Calculated properties

When a C atom (bonded to 3 H and C) of intact adsorbed EtSH on dried amorphous SiO2 substrate with exposed, strained silicon sites and 1.4 × 10¹⁴ free OH groups per cm² (surface coverage 0.69 nm⁻²) is calculated with HSE06 ΔSCF on r2SCAN+rVV10 geometries (remark: not checked against measurements; one small patch, and a learned potential made the glass; the surface is metastable, as it has a lower form; at best metastable, as a reacted form is lower), the C 1s core-electron binding energy shift (ΔCEBE) from C bonded to 3 H and C in an isolated EtSH molecule is 0.45 eV.

We ran RPBE ΔSCF on r2SCAN+rVV10 geometries on a C atom (bonded to 2 H and 2 C) of intact adsorbed EtCOOH on bare Mo(110) slab (surface coverage 0.89 nm⁻²) (remark: not checked against measurements) and found that its core-level C 1s binding-energy shift (relative to C bonded to 2 H and 2 C in gaseous EtCOOH, after adding the adsorbate-free surface's work function) is -1.63 eV.

We ran r2SCAN ΔSCF on r2SCAN+rVV10 geometries on a C atom (in C14H17Ru; bonded to H, 2 C and Ru; one of 5 alike) of the adsorbed product of the step Ru(EtCp)2 → C14H17Ru* + H* (Ru(EtCp)2 dissociates at a C-H bond of an ethyl's CH3) on bare Ru(0001) (coverage 0.99 per nm²) (remark: not checked against measurements; the product may have lower forms; the hole is probably overscreened in this small cell; a charge-transfer final state, so the main line may lie higher) and found that its C 1s binding energy shift relative to C bonded to H, 2 C and Ru in gas-phase Ru(EtCp)2 (1.43, 1.43 and 2.18 Å from its heavy neighbors), with the adsorbate-free surface's work function added is 0.68 eV and its final-state (screening) part of the C 1s shift (relative to C bonded to H, 2 C and Ru in gaseous Ru(EtCp)2, 1.43, 1.43 and 2.18 Å from its heavy neighbours, after adding the adsorbate-free surface's work function) is -1.57 eV.

We ran PBEsol ΔSCF on r2SCAN+rVV10 geometries on a C atom (in C2H6N; bonded to 3 H and N; one of 2 alike) of the adsorbed product of the step SiMe3(NMe2) → SiMe3* + NMe2* on clean Si(100)-p(2×2) with buckled dimers (surface coverage 0.85 nm⁻²) (remark: not checked against measurements; the product may have lower forms) and found that its C 1s core-electron binding energy (CEBE) relative to that of C with 3 H and one N as bonded neighbours in the free Me3SiNMe2 molecule is -0.97 eV.

We ran r2SCAN ΔSCF on the O_i defect in 4H-carborundum (4H polytype, charge 0, on the C site with 4 Si at 1.88 to 1.90 Å, atom: C with 1 O at 1.41 Å and 3 Si at 1.84 to 1.87 Å, 1.4 Å from the defect) (remark: such values missed their lab check) and found that its ΔEB(C 1s) relative to the same site in the perfect lattice is 0.96 eV, its C 1s core-level binding energy shift relative to the average over C sites in the perfect crystal is 0.93 eV, its initial-state contribution to the C 1s core-level shift relative to the same site in the perfect crystal is 0.73 eV and its final-state contribution to the C 1s core-level shift relative to the same site in the perfect crystal is 0.23 eV.

We ran r2SCAN ΔSCF on r2SCAN+rVV10 geometries on a C atom (bonded to H and 2 C) of intact adsorbed aniline on bare Co(0001) slab (surface coverage 1.19 nm⁻²) (remark: not checked against measurements) and found that its C 1s core-electron binding energy shift (ΔCEBE) relative to C attached to H and 2 C in an isolated aniline molecule (adjacent heavy atoms at 1.39 and 1.39 Å), after adding the adsorbate-free slab's work function is -0.32 eV, its initial-state part of the C 1s shift (relative to C bonded to H and 2 C in gaseous aniline, 1.39 and 1.39 Å from its heavy neighbours, after adding the adsorbate-free surface's work function) is 2.69 eV and its final-state (screening) part of the C 1s shift (relative to C bonded to H and 2 C in gaseous aniline, 1.39 and 1.39 Å from its heavy neighbours, after adding the adsorbate-free surface's work function) is -3.01 eV.

We ran PBEsol ΔSCF on r2SCAN+rVV10 geometries on a C atom (bonded to 3 H and N; one of 2 alike) of intact adsorbed SiMe3(NMe2) on bare Cu(111) slab (surface coverage 1.14 nm⁻²) (remark: not checked against measurements) and found that its C 1s core-level shift vs. C bound to 3 H and N in gas-phase DMATMS after adding the work function of the adsorbate-free surface is -0.78 eV.

When a C atom (bonded to 3 H and C) of intact adsorbed EtSH on bare Rh(111) slab (surface coverage 1.01 nm⁻²) is calculated with r2SCAN ΔSCF on r2SCAN+rVV10 geometries (remark: not checked against measurements; at best metastable, as a reacted form is lower; the hole is probably overscreened in this small cell), the core-level C 1s binding-energy shift (relative to C bonded to 3 H and C in gaseous EtSH, after adding the adsorbate-free surface's work function) is -0.65 eV and the final-state (screening) part of the C 1s shift (relative to C bonded to 3 H and C in gaseous EtSH, after adding the adsorbate-free surface's work function) is -1.96 eV.

When a C atom (in C10H31N5Ta; bonded to 3 H and N; one of 10 alike) of reacted Ta(NMe2)5 (turned into C10H31N5Ta (with H from the slab, on O)) on amorphous Al2O3 with 7.2 OH per nm² (coverage 0.45 per nm²) is calculated with r2SCAN ΔSCF on r2SCAN+rVV10 geometries (remark: not checked against measurements; one small patch, and a learned potential made the glass; the surface is metastable, as it has a lower form; other products may be lower), the core-level C 1s binding-energy shift (relative to C bonded to 3 H and N in gaseous Ta(NMe2)5) is 0.05 eV, the initial-state part of the C 1s shift (relative to C bonded to 3 H and N in gaseous Ta(NMe2)5) is 0.66 eV and the final-state (screening) part of the C 1s shift (relative to C bonded to 3 H and N in gaseous Ta(NMe2)5) is -0.61 eV.

We ran PBEsol ΔSCF on r2SCAN+rVV10 geometries on a C atom (bonded to 3 H and C) of intact adsorbed BuNH2 on a-Si3N4 with 4.3 NH2/nm² and 4.3 NH/nm² (surface coverage 0.86 nm⁻²) (remark: not checked against measurements; one small patch, and a learned potential made the glass; the surface is metastable, as it has a lower form; a bond of the surface opens) and found that its core-level C 1s binding-energy shift (relative to C bonded to 3 H and C in gaseous BuNH2) is -0.53 eV.

When a C atom (bonded to H, C and 2 Co, and to Ir of the surface) of intact adsorbed dicobalt hexacarbonyl tert-butylacetylene on p(2×2)-O/Ir(111) (0.25 ML, fcc hollow) (surface coverage 0.98 nm⁻²) is calculated with r2SCAN ΔSCF on r2SCAN+rVV10 geometries (remark: not checked against measurements; at best metastable, as a reacted form is lower), the core-level C 1s binding-energy shift (relative to C bonded to H, C and 2 Co in gaseous CCTBA, after adding the adsorbate-free surface's work function) is -0.12 eV, the initial-state part of the C 1s shift (relative to C bonded to H, C and 2 Co in gaseous CCTBA, after adding the adsorbate-free surface's work function) is 1.93 eV and the final-state (screening) part of the C 1s shift (relative to C bonded to H, C and 2 Co in gaseous CCTBA, after adding the adsorbate-free surface's work function) is -2.05 eV.

We ran r2SCAN ΔSCF on r2SCAN+rVV10 geometries on a C atom (bonded to H, 2 C and Co; one of 6 alike) of intact adsorbed CoCp2 on bare RuAl(110) (coverage 1.00 per nm²) (remark: not checked against measurements; partly dissociated, with a bond stretched by over 18%; at best metastable, as a reacted form is lower) and found that its C 1s binding energy shift relative to C bonded to 4 H in gas-phase CH4, with the work function of the adsorbate-free surface added is -1.72 eV, its C 1s BE shift due to initial-state effects, relative to C with bonds to 4 H in CH4 vapor, with the adsorbate-free surface's WF added is 2.12 eV and its final-state (FS) term of the C 1s CLS (ref. C bound to 4 H in CH4 gas, adsorbate-free surface WF added) is -3.84 eV.

We ran r2SCAN ΔSCF on r2SCAN+rVV10 geometries on a C atom (in C5H5; bonded to H and 2 C; one of 3 alike) of the adsorbed product of the step RuCp2 → Ru(C5H5)* + C5H5* on clean TiN(100) surface (surface coverage 0.86 nm⁻²) (remark: not checked against measurements; the product may have lower forms) and found that its work-function-corrected C 1s BE shift (adsorbate-free surface Φ added) relative to C bonded to H, 2 C and Ru in gas-phase Ru(C5H5)2 is -2.87 eV, its initial-state part of the C 1s shift (relative to C bonded to H, 2 C and Ru in gaseous RuCp2, after adding the adsorbate-free surface's work function) is -0.96 eV and its final-state (screening) part of the C 1s shift (relative to C bonded to H, 2 C and Ru in gaseous RuCp2, after adding the adsorbate-free surface's work function) is -1.91 eV.

We ran r2SCAN ΔSCF on r2SCAN+rVV10 geometries on a C atom (in C4H4; bonded to H and 2 C, and to 2 W of the surface) of reacted thiophene (split into C4H4 (on W) and S (on W)) on bare W(110) slab (surface coverage 0.88 nm⁻²) (remark: not checked against measurements; other products may be lower) and found that its core-level C 1s binding-energy shift (relative to C bonded to H and 2 C in gaseous thiophene, after adding the adsorbate-free surface's work function) is -1.16 eV, its initial-state part of the C 1s shift (relative to C bonded to H and 2 C in gaseous thiophene, after adding the adsorbate-free surface's work function) is 1.85 eV and its final-state (screening) part of the C 1s shift (relative to C bonded to H and 2 C in gaseous thiophene, after adding the adsorbate-free surface's work function) is -3.01 eV.

We ran r2SCAN ΔSCF on r2SCAN+rVV10 geometries on a C atom (in C9H24HfN3; bonded to 3 H and C; one of 3 alike) of the adsorbed product of the step O-H* + Hf(NEtMe)4 → O-Hf(NEtMe)3* + HNEtMe on hydroxylated monoclinic ZrO2(-111), with 4.5 bridging OH per nm² (coverage 0.75 per nm²) (remark: not checked against measurements; the product may have lower forms) and found that its BE(C 1s) − BE(C 1s of C bonded to 3 H and one C in Hf(NEtMe)4 gas) is -0.57 eV, its initial-state part of the C 1s shift (relative to C bonded to 3 H and C in gaseous Hf(NEtMe)4) is 0.17 eV and its final-state (screening) part of the C 1s shift (relative to C bonded to 3 H and C in gaseous Hf(NEtMe)4) is -0.74 eV.

When a C atom (bonded to O, and to Hf of the surface) of intact adsorbed CO on hydroxylated monoclinic HfO2(-111), with 2.3 terminal OH and 2.3 bridging OH per nm² (coverage 0.76 per nm²) is calculated with HSE06 ΔSCF on r2SCAN+rVV10 geometries (remark: not checked against measurements; less sure, as electrons probably drifted into a level that the hole pulls down), the C 1s binding energy shift relative to C bonded to O in gas-phase CO is -2.20 eV.